Computed values

cleavage of the Si-N bond in SiF3-N(SiH3)2 (a Si3N4 model cluster) by aqueous F⁻, etchant at 1 mol/L, no additional explicit waters, associative path / ωB97M-V/SMD//B3LYP-D4 (remark: this method missed its lab check; rough, as its top isn't a saddle; with so few waters the barrier may be far off; ωB97M-V's Si-N barriers are far below those from measured etch rates) / ΔG‡ at 25 °C (maximum rise in G from the reactants or any prior minimum) 165.2 kJ/mol / log10 of the reaction rate per bond in 1/s from the Eyring equation at 25 °C with 1 M etchant -16.2 / log10 of the bimolecular Eyring rate constant per bond (L mol⁻¹ s⁻¹, 25 °C, dilute limit) 4.3
gaseous YOCl, name: chlorooxoyttrium / G0W0@ωB97X-D3(BJ)//ωB97X-D3(BJ) (remark: not checked against measurements) / E_B of occupied level 1 (numbered from the HOMO, degenerate levels grouped) 9.4 eV / E_B of occupied level 2 (numbered from the HOMO, degenerate levels grouped) 9.9 eV / E_B of occupied level 3 (numbered from the HOMO, degenerate levels grouped) 10.9 eV / E_B of occupied level 4 (numbered from the HOMO, degenerate levels grouped) 11.5 eV / E_B of occupied level 5 (numbered from the HOMO, degenerate levels grouped) 23.1 eV / E_B of occupied level 6 (numbered from the HOMO, degenerate levels grouped) 24.2 eV
an O vacancy near the interface of amorphous Al2O3 on monolayer WSe2, 3.8 Å into the amorphous Al2O3 from interface 2, at a site bonded to 3 Al, Fermi level at the VBM of monolayer WSe2, against O2 molecules / HISS (remark: one site in one model; a nearby site is lower; a lower state of another sort isn't counted; not checked against measurements) / defect formation energy in charge state 0 6.31 eV
HfO2 (space group Pca21), Mg on Hf's site next to a vacancy of O, charge +1, spin 1/2, on the O site with 3 Hf at a mean 2.10 Å, about C1 symmetry, nucleus: O with 4 Hf at 2.14 to 2.21 Å, 2.69 Å from the atom with the most spin / DD-PBE0 on HSE06 geometries (remark: this charge is never the stable one; the electron may be partly the host's own) / a_iso(¹⁷O) -3.90 MHz / ¹⁷O dipolar hyperfine coupling T (A∥ = a_iso + 2T) -4.71 MHz / electric quadrupole interaction constant eQV_zz/h of O-17 -1.77 MHz / Voronoi atomic spin population ρ 0.024 electrons
amorphous gallium-zinc oxide (5:1 Ga:Zn), Zn atom (neighbours O at 1.89, 1.95, 2.03 and 2.08 Å; nearest metal Ga at 2.99 Å; 3.84 Å from the defect) at interstitial H (charge +1; as a hydroxyl; nearest metals Ga at 2.3 Å, Zn at 2.3 Å, Ga at 2.7 Å, Ga at 3.0 Å and Ga at 3.6 Å) / LAK on r2SCAN geometries (remark: such values missed their lab check; a learned potential made the glass; the sign means little, as η is near 1) / ⁶⁷Zn quadrupolar coupling constant C_Q 18.6 MHz / EFG tensor asymmetry 0.90
Si vacancy with added H near the interface of SiO2 on Si0.75Ge0.25(001) strained to Si, in the Si0.75Ge0.25, 3.5 Å away from interface 1 / HSE06 (remark: one site in one model; a nearby site is lower; a lower state of another sort isn't counted; the defect moves or rebonds away from this site; not checked against measurements) / hydrogen binding energy (positive when bound, relative to the free atom) for a charge-conserving reaction at q = +1 3.69 eV / H binding energy E_b (free-atom reference, positive if bound, E_F at the Si0.75Ge0.25 CBM) 3.52 eV
S-doped InN (P63mc, 6.25% of N sites substituted, 2.0×10²¹ cm⁻³), neutral dopants arranged periodically, fixed undoped r2SCAN cell, without spin-orbit interaction / TASK on r2SCAN geometries (remark: not checked against measurements) / Fermi energy measured from the bottom of the conduction band in the dopant-free host with as many added electrons and a uniform neutralizing background 2.095 eV
InGaZnO4 (amorphous, surface OH: 6.9 nm⁻²), band of the Si-H stretch of SiH3 bonded to O (the highest in wavenumber of 3 such; one mode per cell) at the reacting site before the step O-H* + O-SiH3* → (O)2SiH2* + H2 (earlier: SiH3(NiPr2) binds at O-H and loses NiPr2 as HNiPr2), A_cell = 1.2 nm² / PBEsol (remark: one small patch, and a learned potential made the glass) / mean length of the bonds involved in the stretch 1.496 Å
rutile GeO2:Mo (P42/mnm) with Mo_Ge on 6.25% of Ge sites, 2.2×10²¹ cm⁻³, neutral dopants arranged periodically, fixed undoped r2SCAN cell, without spin-orbit interaction / TASK on r2SCAN geometries (remark: not checked against measurements) / Ω_cell × rms electron–dopant matrix element M_kk′ for k and k′ 0.90 Å⁻¹ apart at 1.89 eV from the band edge 41 eV Å³
amorphous In-Ga oxide (In:Ga = 1:1), Ga atom (bonded to 4 O and 1 H; to 4 O without the defect; 1.71 Å from the defect) at an O vacancy holding one H (charge +1; as H on metal; the missing O was bonded to 3 Ga; nearest metals Ga at 1.7 Å, Ga at 2.0 Å, Ga at 2.3 Å, Ga at 3.3 Å and In at 3.5 Å) / LAK on r2SCAN geometries (remark: such values missed their lab check; a learned potential made the glass) / ⁷¹Ga QCC (C_Q) -21.4 MHz
cobalt deposition via Co(CH2CHCH2)(CO)3(g) + 3 HCOOH(g) → Co(s) + 9 CO(g) + 11/2 H2(g) / rev-vdW-DF2 (remark: this method missed its lab check, putting depositions too far uphill) / electronic energy of reaction 9.81 eV / thermodynamic driving force as ΔG of reaction at 200 °C, each gas at 1 bar 1.40 eV / thermodynamic driving force as ΔG of reaction at 300 °C, each gas at 1 bar -0.03 eV / thermodynamic driving force as ΔG of reaction at 400 °C, each gas at 1 bar -1.46 eV
W/o-Hf0.5Zr0.5O2/W stack in short circuit ((001)-oriented Pca2_1 film, (110)-oriented metal), 8 cation planes thick, ordered alloy, bcc W strained to fit the film, abrupt single-domain model, polarization counted from cubic fluorite, with Ti in place of all the outermost cations at its top interface, polarized toward the top interface / RPBE on r2SCAN+rVV10 geometries (remark: not checked against measurements) / change in electron barrier height at the top interface relative to the stoichiometric interface 0.13 eV
isolated Cr adatom on TiN(111) with O adsorbed at full coverage on the would-be N sites of the next layer / RPBE (remark: the same calculation in r2SCAN+rVV10 missed its lab check on metal adatoms; an idealized termination) / adsorption energy referenced to the isolated gas-phase atom (negative if bound) -1.821 eV
AuAl2 (space group Fm-3m), Ni migration by the vacancy mechanism, on Al's site, paired with a vacancy of Al / optB86b-vdW on r2SCAN geometries (remark: the same calculation in r2SCAN missed its lab check; an upper bound) / diffusion activation energy at constant vacancy concentration 0.65 eV
rutile TiO2 with 1 In for Ti and 1 Sb for Ti in 16 formula units, lowest arrangement found, stress-free, space group P1 / HSE06 on r2SCAN+rVV10 geometries (remark: not checked against measurements; the rutile cell can't hold a distortion that may lower it) / computed band gap 3.41 eV
alpha-quartz SiO2 (space group P3221), S on O's site next to interstitial Na, charge 0, spin 1/2, about C1 symmetry, nucleus: Si with 4 O at 1.59 to 1.62 Å, 3.14 Å from the atom with the most spin / HSE06 (remark: the isotropic part lacks core polarization) / ²⁹Si isotropic hf coupling (A_xx + A_yy + A_zz)/3 -45.3 MHz / axial spin-dipolar term b of the ²⁹Si A-tensor (A∥ = a_iso + 2b) -2.78 MHz
HfO2/SiO2 on (001) Si0.5Ge0.5 coherently strained to silicon, Si atom (bonded to 1 H at 1.63 Å, 3 Ge at 2.36 to 2.53 Å and 1 Si at 2.37 Å; bonded to the added H; 6.2 Å into the Si0.5Ge0.5 from the Si0.5Ge0.5/SiO2 interface at the channel's upper face) at interstitial H (charge -1; 7.2 Å into the Si0.5Ge0.5 from the Si0.5Ge0.5/SiO2 interface at the channel's upper face) in a stack / HSE06 ΔSCF (remark: atoms' shifts narrowly missed their lab check; one small model of the interface; the alloy is an ordered stand-in; the frozen core made Si's shifts 12% too large in test molecules) / Si 2p XPS chemical shift relative to the average binding energy inside defect-free Si0.5Ge0.5 -0.41 eV
gas-phase abstraction Mo((CH3)3CN)2Cl2 + H → Mo((CH3)3CN)2Cl + HCl / PBE0-D3(BJ)//ωB97X-D3(BJ) (remark: the same calculation in ωB97M-V missed its lab check on transition metals' reaction enthalpies) / ΔH of reaction at 298 K -11.7 kJ/mol
the reaction Al(EtCp)Cl* → AlCl* + (EtCp)* on Al-terminated NiAl(100) / rev-vdW-DF2 (remark: this method missed its lab check; an adsorbate's ring lies on the surface, and has nearly left its metal; the barrier may be far too high, as the path may not begin at the reactant's lowest pose; no saddle, as the path falls straight to the products) / ΔE_max of the proposed path vs. adsorbed reactant 0.57 eV
N on O's site near the interface of SiO2 on Si(001), 0.3 Å into the Si from interface 2, at a site bonded to 2 Si, Fermi level at the VBM of Si, against N2 molecules and O2 molecules / HSE06 (remark: one site in one model; includes a wider rearrangement of the stack; its depth differs with its charge; not checked against measurements) / defect formation energy in charge state +1 4.15 eV
HfZrO4 (HZO) (space group Pc), point defect Rh_Hf, spin magnetic moments of 0 and 1 μB in charge states -1 and -2, respectively / HISS (remark: the host also self-traps holes; such barriers missed their lab check, and real ones can be far lower) / hole capture barrier E_b (classical, CCD, initial charge state q = -2) 1.62 eV / Marcus barrier height for hole trapping at the defect with charge -2 0.95 eV
hydroxylated wurtzite ZnO(0001) (5.6 bridging OH/nm²), C atom (in C8H24N4Ta; bonded to 3 H and N; one of 8 alike) of the adsorbed product of the step O-H* + Ta(NMe2)5 → O-Ta(NMe2)4* + HNMe2, coverage 0.92 × 10¹⁴ cm⁻² / PBEsol ΔSCF on r2SCAN+rVV10 geometries (remark: its lab check passed, but had no case like this; the slab has an unscreened polarization field; the slab's own field lowers the top's lines by roughly 0.2 eV against the substrate's; the product may have lower forms) / binding energy E_b of the carbon 1s level with respect to the vacuum level of the surface without adsorbates (calibrated to one measured line) 288.32 eV
S on the Ru site at the coincidence interface between RuAl(110) and O-terminated α-quartz SiO2(0001), one solute per 1.26 nm² of interface, lattice-matched at 10:6 surface cells with a 0° twist, mismatch strain of 1.1% and -1% taken up by SiO2 / r2SCAN (remark: this method missed its lab check; an idealized interface, with no sites tried inside the SiO2; the partner has distorted; may not be fully relaxed; the host has moments that may be an artifact; the interface was relaxed in a higher electronic state; the conductor would break within itself first; the fracture surfaces are metastable; the bare oxygen-rich face may have a lower form) / Rice-Wang ΔW_sep per solute, solute retained on the cleaved RuAl surface (< 0 embrittling) 0.29 eV / change in interfacial work of separation ΔW_sep per area, solute on the RuAl side after fracture 0.04 J/m²
gaseous Fe(acac), name: (acetylacetonato)iron / G0W0@ωB97X-D3(BJ)//ωB97X-D3(BJ) (remark: not checked against measurements; a ground state's spin is unsure) / E_B of occupied level 31 (numbered from the HOMO, degenerate levels grouped) 19.5 eV / E_B of occupied level 32 (numbered from the HOMO, degenerate levels grouped) 22.8 eV / E_B of occupied level 33 (numbered from the HOMO, degenerate levels grouped) 24.1 eV / E_B of occupied level 34 (numbered from the HOMO, degenerate levels grouped) 24.9 eV / E_B of occupied level 35 (numbered from the HOMO, degenerate levels grouped) 31.7 eV / E_B of occupied level 36 (numbered from the HOMO, degenerate levels grouped) 32.3 eV
gas-phase abstraction reaction of BBr3 with GeH3 to give BBr2 and GeH3Br / PW6B95-D3(BJ)//ωB97X-D3(BJ) (remark: the same calculation in ωB97M-V missed its lab check on activation energies; the saddle lies below the separated products) / enthalpic barrier at 298 K from infinitely separated reactants along the doublet reaction path 54.8 kJ/mol
Si(111), with one Cl on each top Si atom, surface Si atom (bonded to 3 Si, and to F of the adsorbate; 2.1 Å below the adsorbate-free surface's top heavy atom) beside reacted ClF3 (split into Cl (on Si), 2 × F (on Si) and Cl2FSi (with Cl2Si from the slab, with no bond to the surface)), coverage 0.87 per nm² / r2SCAN ΔSCF on r2SCAN+rVV10 geometries (remark: other products may be lower) / binding energy E_b of the silicon 2p3/2 level with respect to the vacuum level of the surface without adsorbates (calibrated to one measured line) 105.97 eV / Si 2p3/2 binding energy shift relative to the substrate peak 0.90 eV / initial-state Si 2p3/2 chemical shift referenced to the substrate signal 0.49 eV / Si 2p3/2 XPS shift due to final-state effects, measured from the substrate's own peak 0.41 eV
H_i point defect near the interface of a-La2O3 on a-SiO2, d = 1.6 Å from interface 1 into a-La2O3, first shell: 1 La / 1 O (charge +1), 3 La (charge -1) / r2SCAN (remark: one site in one model; a metastable level in HSE06; the H stays a proton, with its electrons on the stack's own atoms; not converged with the cell's size; its depth differs with its charge; the same calculation in HSE06 missed its lab check) / (0/-1) charge transition level above the VBM of amorphous La2O3 1.10 eV
α-Al2O3 (space group R-3c), Sc on Al's site, charge -1, spin 1/2, about C1 symmetry, nucleus: Sc with 6 O at 2.04 to 2.19 Å, part of the defect and with the most spin / r2SCAN on HSE06 geometries / Voronoi atomic spin population ρ 0.661 electrons
amorphous In-Ga-Zn-O (In:Ga:Zn = 2:1:1), O atom (bonded to 1 In, 1 Ga and 1 Zn; 3.71 Å from the defect) at an O vacancy holding two H (charge +2; as one H on metal and a hydroxyl; the missing O was bonded to 1 In, 2 Ga and 1 Zn; nearest metals Ga at 1.7 Å, Zn at 2.0 Å, In at 2.2 Å, Ga at 2.9 Å and In at 3.8 Å) / HSE06 on r2SCAN geometries (remark: such values missed their lab check; a learned potential made the glass) / C_Q(¹⁷O) 5.22 MHz
orthorhombic YCoGe2 (space group Cmcm) / HSE06 (remark: not checked against measurements; this method has a lower state, which isn't used) / resistivity–mean free path product for transport along a, constant-λ approximation 11.7 ×10⁻¹⁶ Ω m² / ρ₀λ product along b (constant mean free path approximation) 37.5 ×10⁻¹⁶ Ω m² / ρλ along the c axis at constant λ 9.34 ×10⁻¹⁶ Ω m² / (ρ₀λ)_avg, average over transport directions, constant mean free path 13.7 ×10⁻¹⁶ Ω m²
c-boron nitride, Si_B–V_N center, q = 0, S = 1, approx. C3v / HSE06 / spin population summed over all B atoms 1.23 electrons / spin population summed over all N atoms 0.41 electrons / spin population summed over all Si atoms 0.36 electrons
amorphous gallium-zinc oxide (1:1 Ga:Zn), O atom (bonded to 2 Ga and 1 Zn; 2.49 Å from the defect) at interstitial H (charge +1; as a hydroxyl; nearest metals Zn at 2.4 Å, Ga at 2.4 Å, Zn at 2.4 Å, Ga at 2.6 Å and Zn at 3.0 Å) / r2SCAN (remark: such values missed their lab check; a learned potential made the glass) / C_Q(¹⁷O) 5.57 MHz / EFG tensor asymmetry 0.45